First-principles data

DFT-PBE predicts that MnFe2B [Pnma] has a crystallographic density D_x of 7.75 g/cm³, an energy relative to the most stable decomposition products of 64 meV atom⁻¹, an E_coh of 5.20 eV/atom and a total DOS at the Fermi energy of 1.06 per eV per atom.